## Ca2PbCl6 [P-62m]
a fit to the RPA's screening (on r²SCAN's bands) results
screening wavenumber: 1.30 Å⁻¹

## KSrCl3 [R3c]
a fit to the RPA's screening (on r²SCAN's bands) results
screening wavenumber: 1.25 Å⁻¹

## CsMgP [P4/nmm]
a fit to the RPA's screening (on r²SCAN's bands) results
screening wavenumber: 1.16 Å⁻¹

## Sr2CaAsN [Imma]
a fit to the RPA's screening (on r²SCAN's bands) results
screening wavenumber: 1.21 Å⁻¹

## α-GaGeTe
a fit to the RPA's screening (on r²SCAN's bands) results
screening wavenumber: 1.15 Å⁻¹

## LiLuS2 [R-3m]
a fit to the RPA's screening (on r²SCAN's bands) results
screening wavenumber: 1.29 Å⁻¹

## LiBePO4 [I-4]
a fit to the RPA's screening (on r²SCAN's bands) results
screening wavenumber: 1.46 Å⁻¹

## Lu4O5S [C2/c]
a fit to the RPA's screening (on r²SCAN's bands) results
screening wavenumber: 1.45 Å⁻¹

## chalcopyrite AgAlTe2
a fit to the RPA's screening (on r²SCAN's bands) results
screening wavenumber: 1.17 Å⁻¹

## HgIn2Se4 [I-4]
a fit to the RPA's screening (on r²SCAN's bands) results
screening wavenumber: 1.18 Å⁻¹

## Tl2CdSnTe4 [I-42m]
a fit to the RPA's screening (on r²SCAN's bands) results
screening wavenumber: 1.16 Å⁻¹

## rhombohedral CsGeCl3 [R3m]
a fit to the RPA's screening (on r²SCAN's bands) results
screening wavenumber: 1.16 Å⁻¹

## Cs2Se [I4/mmm]
a fit to the RPA's screening (on r²SCAN's bands) results
screening wavenumber: 1.08 Å⁻¹

## NaGaTe2 [I4/mcm]
a fit to the RPA's screening (on r²SCAN's bands) results
screening wavenumber: 1.12 Å⁻¹

## RbAgC2 [P4/mmm]
a fit to the RPA's screening (on r²SCAN's bands) results
screening wavenumber: 1.17 Å⁻¹

## TlCaBr3 [Cmcm]
a fit to the RPA's screening (on r²SCAN's bands) results
screening wavenumber: 1.19 Å⁻¹